Co₃Cs₂S₄ [Ibam, #72] by r²SCAN linear response => Weiss temperature from linear-response exchange parameters -691 K
Cl₆Cs₂NiPd [P-3m1, #164] by r²SCAN+U => site magnetic moment (max.) 1.67 μ_B, magnetization 0.00 T, energy gain of the FM state over the most stable alternative spin configuration -90.9 meV per magnetic atom
K₂Se₃Th [C2/m, #12] by r2SCAN => average volume per atom 32.5 Å³ per atom
CsTe₄TlY₂ [P6₃/mmc, #194] by r²SCAN+rVV10 => calculated band gap 1.19 eV
Fe₂O₄Pb [P6₃, #173] by r²SCAN+U => theoretical density 5.31 g cm⁻³, energy above the convex hull of competing phases 77 meV atom⁻¹
Br₂CrI₄Li₃ [C2, #5] by r²SCAN+rVV10 => theoretical density 4.37 g cm⁻³, energy above the convex hull of competing phases 62 meV atom⁻¹, atomization energy per atom 2.90 eV/atom
CrF₄ [C2/c, #15] by r²SCAN+rVV10 => theoretical density 3.48 g cm⁻³, atomization energy per atom 4.16 eV/atom [lab value: CrF4 (amorphous): density = 2.89 g/cm³]
CsCuF₆Fe [P4₁, #76] by r2SCAN => theoretical density 4.35 g cm⁻³, energy above the convex hull of competing phases -12 meV atom⁻¹, atomization energy per atom 4.12 eV/atom
Lu₁₀O₂₃Se₄ [Aea2, #41] by PBEsol => ΔHf -2.73 eV/atom
KCrTi2O6 [P2/m] by r²SCAN+U (remark: the magnetic order is undecided) => net spin moment 0.00 μB per atom
Cs2AuICl6 [C2/m] by r²SCAN+rVV10 => rigidity modulus 5 GPa, modulus of elasticity in tension 13 GPa
LuBeC [P42/mmc] by r2SCAN => theoretical density 8.14 g cm⁻³, atomization energy per atom 5.60 eV/atom, DOS at the Fermi level 0.56 per eV per atom
YbOsIrB2 [C2/c] by r2SCAN => rigidity modulus 57 GPa, modulus of elasticity in tension 156 GPa
O₂Sb [Pna2₁, #33] by r²SCAN+rVV10 => rigidity modulus 75.3 GPa, modulus of elasticity in tension 184 GPa
GaInMgTe₄ [I-4, #82] by r²SCAN+rVV10 => average volume per atom 33.9 Å³ per atom
Ni₃O₈Zn₄ [I4/mmm, #139] by r²SCAN+U => average volume per atom 9.9 Å³ per atom
Cr₃F₁₂Li₂Na₂ [P4₂/n, #86] by r²SCAN+U (remark: the magnetic order is undecided) => site magnetic moment (max.) 3.13 μ_B, magnetization 0.55 T, energy gain of the FM state over the most stable alternative spin configuration 0.0 meV per magnetic atom
Cr₃Cs₂O₁₂Sn [R32, #155] by r2SCAN => ΔHf -1.92 eV/atom
CoK₂MnO₄ [P4mm, #99] by r2SCAN => theoretical density 3.68 g cm⁻³, energy above the convex hull of competing phases 121 meV atom⁻¹, atomization energy per atom 4.26 eV/atom, DOS at the Fermi level 0.36 per eV per atom
ScTi2Co [Cmcm] by PBE => theoretical density 4.84 g cm⁻³, atomization energy per atom 5.11 eV/atom, DOS at the Fermi level 1.39 per eV per atom
LiSe₂Y [R-3m, #166] by r²SCAN+rVV10 => theoretical density 4.62 g cm⁻³, energy above the convex hull of competing phases -60 meV atom⁻¹, atomization energy per atom 4.81 eV/atom
BeC₄Zr₄ [P3m1, #156] by r2SCAN => K0 218 GPa
Cd₂K₂Na₁₂O₉ [I-4m2, #119] by a learned potential, which relaxed it where DFT didn't => MLIP equilibrium volume V0 14.67 Å³ per atom, formation energy E_f from a purely MLIP-based relaxation -1.334 eV/atom, MLIP hull distance at the MLIP-optimized geometry 70 meV atom⁻¹
RbCoF4 [Cmcm] by r²SCAN+U => calculated band gap 2.82 eV